- amorphous In2O3, O atom (bonded to 3 In; 3.47 Å from the defect) at interstitial H (charge -1; as a hydroxyl; nearest metals In at 2.6 Å, In at 2.7 Å, In at 2.9 Å, In at 3.2 Å and In at 3.2 Å): HSE06 on r2SCAN geometries (remark: such values missed their lab check; a learned potential made the glass; metals trap two of the electrons, and in HSE06 such forms are almost never as stable as charge +1; includes a lasting rearrangement of the glass) ¹⁷O quadrupole coupling constant (C_Q) 4.27 MHz
- amorphous In-Ga-Zn oxide (In:Ga:Zn = 1:3:2), O atom (bonded to 2 Ga and 1 Zn at 1.85 to 1.93 Å), defect-free, quenched sample 8: r2SCAN (remark: such values missed their lab check; a learned potential made the glass) ¹⁷O quadrupole coupling constant (C_Q) 4.79 MHz, asymmetry parameter of the nuclear quadrupole interaction 0.38